| formula | symmetry | case | functional | result |
|---|---|---|---|---|
| Na3H(CN2) | P63/mmc | - | HSE06 | E$_{form}$ -0.33 eV/atom |
| BaPdIn | P213 | - | PBE | crystal density 6.16 g/cc; signed distance to the hull of all other phases (positive above) 19 meV/atom; cohesive energy (E$_{coh}$) 3.22 eV/atom; DOS at the Fermi level 0.61 per eV per atom |
| calcium ytterbium gallium hydride (Ca$_2$YbGa$_2$H$_2$) | No. 139 | - | PBEsol | intrinsic resistivity at 300 K 38.6 μΩ cm |
| lead thorium oxide (Pb$_2$ThO$_4$) | No. 139 | - | r2SCAN | electron band mass 0.33 m0 |
| AlWSbO6 | P3 | - | r2SCAN | calculated direct gap E$_g$^dir 3.00 eV |
| CsCaI3 | P63/mmc | - | r2SCAN+rVV10 | largest principal effective mass of holes 2.31 m0; splitting between the top two valence bands at the VBM 0.11 eV; minimum interband spacing to the next-higher band over near-edge electron states 0.75 eV; closest approach in energy of the top valence band to the next lower band around the VBM 0.02 eV; energy of the lowest opposite-spin conduction state above the conduction band minimum 0.00 eV; splitting between the spin-up and spin-down valence band maxima 0.00 eV |
| indium niobium sulfide (In$_2$NbS$_2$) | No. 160 | - | r2SCAN+rVV10 | smallest principal plasma frequency ħω_p 1.52 eV; fraction of incident solar radiation absorbed by a flat surface 38 %; localized surface plasmon resonance quality factor −ε$_1$/ε$_2$ at 633 nm 0.61; reflectance R at λ = 633 nm 64 % |
| magnesium indium selenide (MgIn$_2$Se$_4$) | No. 74 | - | r2SCAN+rVV10 | crystal density 5.31 g/cc; signed distance to the hull of all other phases (positive above) 10 meV/atom; cohesive energy (E$_{coh}$) 3.47 eV/atom |
| Li-Sn-Bi compound Li$_2$SnBi | No. 123 | - | r2SCAN+rVV10 | crystal density 6.41 g/cc; signed distance to the hull of all other phases (positive above) 63 meV/atom; cohesive energy (E$_{coh}$) 2.67 eV/atom; DOS at the Fermi level 0.32 per eV per atom |
| Li$_2$Ca(SO$_4$)$_2$ | No. 15 | - | HSE06 | calculated bandgap energy 7.94 eV |
| V3Pd7PH4 | Pmmm | - | PBEsol | crystal density 9.24 g/cc; DOS at the Fermi level 0.91 per eV per atom |
| sodium palladium hydride (NaPd$_3$H) | No. 221 | - | PBEsol | average linear CTE at 300 K from full quasi-harmonic PBEsol calculations 28.7 10⁻⁶/K; degree of compensation of positive thermal expansion by NTE modes at T = 300 K, calculated with PBEsol 0.0 % |
| TlIn3I4 | Pm | - | r2SCAN | E$_{form}$ -0.59 eV/atom |
| Li$_4$Al$_3$Ge$_3$O$_{12}$I | No. 218 | - | r2SCAN | hydrostatic piezoelectric charge coefficient 0.0 pC/N; max. piezoelectric shear coefficient d$_{shear}$ 4.2 pC/N; maximum thickness-shear mode (TSM) coupling k² 1.4 % |
| sodium actinium copper oxide (NaAc$_2$Cu$_3$O$_6$) | No. 12 | - | r2SCAN+rVV10, for the best-conducting or the mean polarisation | photon energy at which the interband ε$_2$ reaches 1 for the best-conducting or the mean polarization 2.27 eV; E$_{pl}$ of the lowest plasmon mode (best-conducting or average polarization) 1.92 eV |
| barium gold germanide (BaAuGe) | No. 194 | - | r2SCAN+rVV10 | crystal density 8.13 g/cc; signed distance to the hull of all other phases (positive above) 36 meV/atom; cohesive energy (E$_{coh}$) 4.08 eV/atom; DOS at the Fermi level 0.78 per eV per atom |
| sulvanite Cu$_3$NbTe$_4$ | No. 215 | - | r2SCAN+rVV10 | lowest Γ-point optical vibrational wavenumber 65 cm^-1; highest phonon frequency 265 cm^-1 |
| AlOBr | No. 45 | - | r2SCAN+rVV10 | E$_{form}$ -2.40 eV/atom |
| magnesium gallium oxide (Mg$_2$Ga$_2$O$_5$) | No. 12 | - | r2SCAN | total magnetic moment per atom 0.00 μB per atom |
| cesium lithium silver telluride (Cs$_3$LiAg$_2$Te$_3$) | No. 59 | - | r2SCAN+rVV10 | average volume per atom 34.6 Å3/atom |
| Li2BC | R-3m | - | r2SCAN | E$_{form}$ -0.32 eV/atom |
| tantalum iron phosphide (TaFeP) | No. 216 | temperature: 300 | r2SCAN | four-phonon scattering rate of heat-carrying phonons normalized to their total rate at 300 K (Boltzmann equation, r2SCAN functional) 4 %; phonon MFP at 50% of cumulative κ$_L$ at 300 K from the Boltzmann transport equation with r2SCAN 134.9 nm |
| CoSeI | No. 59 | - | r2SCAN+rVV10 | width of the spectral range with hyperbolic behavior 0.10 eV; CIELAB chroma 5; CIE 1976 lightness (L*) 68; CIELAB a* 2; b* value 5; smallest principal plasma frequency ħω_p 0.74 eV |
| Rb$_2$SiAs$_2$ | No. 72 | - | r2SCAN+rVV10 | lowest Γ-point optical vibrational wavenumber 58 cm^-1; highest Γ-point phonon frequency including LO–TO splitting 415 cm^-1 |